[DFT (PBE)] Na3Ag2F5 (Immm), (010) surface, 7.3 Å film: mean distance to the nearest neighbour = 2.385 Å, distance between the film's outermost nuclei = 5.038 Å, shortest distance between two atoms = 2.319 Å
[DFT (PBE)] periclase (magnesium monoxide), (001)-oriented surface, 4.3 Å thick: mean distance to the nearest neighbour = 2.124 Å, distance between the film's outermost nuclei = 2.187 Å, shortest distance between two atoms = 2.124 Å
[DFT (PBEsol)] (11-20)-oriented Ga2CS surface (R3m, rhombohedral), 10.5 Å thick: mean distance to the nearest neighbour = 2.064 Å, distance between the film's outermost nuclei = 9.266 Å, shortest distance between two atoms = 1.913 Å
[DFT (PBEsol)] (110)-oriented cubic gallium(III) antimonide surface, 8.6 Å thick: mean distance to the nearest neighbour = 2.638 Å, distance between the film's outermost nuclei = 7.077 Å, shortest distance between two atoms = 2.626 Å
[DFT (PBE)] (100)-oriented TiMoGe2Si2 surface (C2, monoclinic), 4.2 Å thick: mean distance to the nearest neighbour = 2.565 Å, distance between the film's outermost nuclei = 3.183 Å, shortest distance between two atoms = 2.544 Å
[r2SCAN+D3(BJ)] ZrSeS2 (Pm, monoclinic), nanosheet, 1 layer thick: mean distance to the nearest neighbour = 2.390 Å, height between the outermost atoms = 6.191 Å, lattice constant a = 3.679 Å, lattice constant b = 5.249 Å
[PBE+D3(BJ)] In3GaTe2Se2 (Cm, monoclinic), nanosheet, 2 layers thick: mean distance to the nearest neighbour = 2.651 Å, height between the outermost atoms = 14.24 Å, mean spacing of the layers = 8.575 Å
[DFT (PBEsol)] ScInGa2O6 (P-3m1), (10-10) surface, 5.7 Å film: mean distance to the nearest neighbour = 1.942 Å, distance between the film's outermost nuclei = 4.951 Å, shortest distance between two atoms = 1.801 Å
[DFT (r2SCAN)] (110)-oriented zinc blende aluminium arsenide surface, 4.0 Å thick: mean distance to the nearest neighbour = 2.383 Å, distance between the film's outermost nuclei = 2.428 Å, shortest distance between two atoms = 2.383 Å
[DFT (PBEsol)] (110)-oriented HfZrC2 surface (P4/mmm, tetragonal), 4.6 Å thick: mean distance to the nearest neighbour = 2.202 Å, distance between the film's outermost nuclei = 2.233 Å, shortest distance between two atoms = 2.175 Å
[DFT (PBE)] Ru2Sb2TeS (P21), (001) surface, 6.0 Å film: mean distance to the nearest neighbour = 2.429 Å, distance between the film's outermost nuclei = 4.890 Å, shortest distance between two atoms = 2.220 Å
[DFT (PBE)] (010)-oriented MnP-type zirconium monotelluride surface, 3.8 Å thick: mean distance to the nearest neighbour = 2.927 Å, distance between the film's outermost nuclei = 2.850 Å, shortest distance between two atoms = 2.927 Å
[DFT (PBEsol)] (100)-oriented CeRuPO surface (P4/nmm, tetragonal), 7.9 Å thick: mean distance to the nearest neighbour = 2.255 Å, distance between the film's outermost nuclei = 5.982 Å, shortest distance between two atoms = 2.199 Å
[PBE+D3(BJ)] arsenious sulfide (P2_1/c, monoclinic), nanosheet, 1 layer thick: mean distance to the nearest neighbour = 2.285 Å, height between the outermost atoms = 2.680 Å, lattice constant a = 4.221 Å, lattice constant b = 11.43 Å
[DFT (r2SCAN)] (001)-oriented Ni3Sn2Bi2 surface (C2/m, monoclinic), 10.5 Å thick: mean distance to the nearest neighbour = 2.571 Å, distance between the film's outermost nuclei = 8.309 Å, shortest distance between two atoms = 2.519 Å
[DFT (LDA)] (010)-oriented iron diarsenide surface (Pnnm, orthorhombic), 8.8 Å thick (remark: doubtful): mean distance to the nearest neighbour = 2.274 Å, distance between the film's outermost nuclei = 7.647 Å, shortest distance between two atoms = 2.209 Å
[DFT (PBEsol)] (11-20)-oriented CoCu3 surface (R-3m, rhombohedral), 5.0 Å thick: mean distance to the nearest neighbour = 2.389 Å, distance between the film's outermost nuclei = 3.637 Å, shortest distance between two atoms = 2.288 Å
[DFT (PBE)] (11-20)-oriented ScInAl2N4 surface (R-3m, rhombohedral), 7.7 Å thick: mean distance to the nearest neighbour = 2.038 Å, distance between the film's outermost nuclei = 6.753 Å, shortest distance between two atoms = 1.913 Å
[DFT (PBEsol)] (11-20)-oriented WC-type tantalum monoarsenide surface, 11.8 Å thick: mean distance to the nearest neighbour = 2.585 Å, distance between the film's outermost nuclei = 10.76 Å, shortest distance between two atoms = 2.551 Å
[DFT (PBEsol)] (0001)-oriented hexagonal niobium disilicide surface, 13.1 Å thick: mean distance to the nearest neighbour = 2.566 Å, distance between the film's outermost nuclei = 11.01 Å, shortest distance between two atoms = 2.539 Å
[DFT (PBE)] (001)-oriented thallium monoiodide surface (Fm-3m, cubic), 10.7 Å thick: mean distance to the nearest neighbour = 3.478 Å, distance between the film's outermost nuclei = 7.017 Å, shortest distance between two atoms = 3.448 Å
[DFT (PBEsol)] nickel, slab model of the (111) surface, about 10 Å thick, with cobalt in place of the outermost nickel: mean distance to the nearest neighbour = 2.426 Å, height between the outermost atoms = 7.970 Å, distance from a replaced site to the nearest atom of the rest of the film = 2.420 Å
[DFT (PBEsol)] (11-20)-oriented dititanium nitride surface (R-3m, rhombohedral), 6.0 Å thick: mean distance to the nearest neighbour = 1.977 Å, distance between the film's outermost nuclei = 4.412 Å, shortest distance between two atoms = 1.917 Å
[DFT (r2SCAN)] Cd2SSe (P4/nmm), (100) surface, 6.0 Å film: mean distance to the nearest neighbour = 2.663 Å, distance between the film's outermost nuclei = 4.019 Å, shortest distance between two atoms = 2.585 Å